formula; system; method; remark; change in work function on coating (the step in the vacuum level, with no band bending) [eV]
pristine (110) surface of rutile TiO2; ordered monolayer of the carboxylic acid C7H6O2 (R-COOH → RCOO* + H*, R = phenyl, H* on a surface anion), 2.61 molecules per nm², 1 per cell; BEEF-vdW on rev-vdW-DF2 geometries; "this kind of calculation missed its lab check; sensitive to the slab's thickness; such changes were mostly too negative"; -1.73